Simulation summary

| Crystal | Case | Method | Remark | Result |
|---|---|---|---|---|
| β-Si₃N₄(0001) (NH₂: 6.0 nm⁻², NH: 6.0 nm⁻²) | etch step (*N)2(*NH)SiH + HF(g) + H2O(g) → (*N)2(*NH)SiF + H2(g) + H2O(g) (HF replacing H, with H2O as the proton's relay), A_cell = 1.50 nm² | transition-state theory on HSE06-D3(BJ)//r²SCAN+rVV10 with a ωB97M-V cluster correction | r2SCAN+rVV10 missed its lab check on barriers; a higher saddle may lie on the way | log10(k/s⁻¹) for barrier crossing from the adsorbed state at 25 °C -22.8; log10(k/s⁻¹) for barrier crossing from the adsorbed state at 250 °C -7.6; log10(k/s⁻¹) for barrier crossing from the adsorbed state at 600 °C 0.5 |
| Si(100)-2×1 with both atoms of every dimer capped by a single H | reaction Si-H* + BCl3 → Si-BCl2* + HCl (ligand exchange on a hydrogen-ended surface), in-plane supercell area 1.18 nm² | transition-state theory on HSE06-D3(BJ)//r²SCAN+rVV10 | not checked against measurements | log10(k/s⁻¹) from the adsorbed state at 300 °C 0.0; log10(k/s⁻¹) from the adsorbed state at 400 °C 1.8 |